First-principles data

Compound  Space group  System  Theory  Surface energy [J/m2]
Ag3Sb  Pmmn  (001) surface  r2SCAN meta-GGA  0.46
Pt2Pd3La  Cmmm  (110) slab  r2SCAN meta-GGA  1.59
La5Ge4  Pnma  (011) slab  r2SCAN meta-GGA  0.99
Pt2LuSi  Pnma  (211) slab  r2SCAN meta-GGA  1.55
CrYTeO6  P-31c  (10-10) slab  r²SCAN+U  1.49
AlGaO3  R32  (01-15) slab  r²SCAN+rVV10  2.15
InYTe2  R-3m  (0001) slab  r2SCAN meta-GGA  0.14
MgNa2Br4  Pbam  (021) slab  r²SCAN+rVV10  0.35
Sc5Ir3  P63/mcm  (10-12) surface  r2SCAN meta-GGA  1.25
AlFe3Nb2  P6_3/mmc  (10-11) slab  r2SCAN meta-GGA  2.63
stephanite (Ag5SbS4)  -  (110) slab  r²SCAN+rVV10  0.58
SnBaCl2F2  P4mm  (110) slab  r2SCAN meta-GGA  0.21
MgTeO4  P2_1/c  (011) slab  r2SCAN meta-GGA  1.08
Rb2Nb3F9  C2/m  (11-2) surface  r2SCAN meta-GGA  0.20
GaHoCaO4  Pnma  (010) slab  r2SCAN meta-GGA  1.34
Sn15GaO32  Fmmm  (010) slab  r2SCAN meta-GGA  1.27